DFT results

compound	space group	case	functional	average volume per atom [Å3/atom]
Y4Pt7Al6	No. 229	-	PBE	18.2
NdInSb2	No. 63	spin polarization neglected	r²SCAN+rVV10	30.3
ZrNiSb	No. 62	-	PBE	18.1
LiTaIrIn	No. 216	-	PBE	16.1
CdFe2Se4	No. 82	-	r²SCAN	25.7
Sr2BC2N2(CN)	No. 36	-	r²SCAN	16.7
Fr2Rb2V3F10	No. 139	-	r²SCAN+U	16.9
LiEuBi	No. 62	-	r²SCAN	27.7
Cs2Sn2Se2S3	No. 146	-	r²SCAN+rVV10	35.2
RbNaTiO3	C2/c	-	r²SCAN+rVV10	14.6
YNi3B	Pm-3m	-	r²SCAN	12.7
SiH3(NH2)	No. 36	-	r²SCAN+D4	9.3